- hexagonal Ir1 Ru5 in P6̄2m, neutral ruthenium-on-iridium antisite defect, 36-atom cell, Ir-rich: DFT-r2SCAN formation enthalpy 0.2 eV